Calculated properties

TiIr2Al8 (space group Immm), Au substituting for Ir, 1 in 6
functional: HSE12
average DOS within approximately ±0.4 eV of the Fermi level: 0.161 states/eV per atom

intermetallic Fe2CoPt2Ni (space group #99)
functional: PET-OMat-S (machine-learned potential)
volume: 13.0 Å³/atom